First-principles data

## PdCo (Cmcm)
r2SCAN results
nearest neighbours (Co–Co): 2.37 Å
nearest neighbours (Co–Pd): 2.59 Å

## RhFeCaP2 (I-4m2)
r2SCAN results
nearest neighbours (Fe–P): 2.32 Å
nearest neighbours (Rh–P): 2.32 Å
nearest neighbours (Ca–P): 3.09 Å

## PdFeBr7 (Pc)
r²SCAN+U+rVV10 results
nearest neighbours (Fe–Br): 2.32 Å
nearest neighbours (Pd–Br): 2.40 Å

## Zr5Mg3 (Cmmm)
r2SCAN results
nearest neighbours (Mg–Mg): 2.93 Å
nearest neighbours (Zr–Zr): 3.07 Å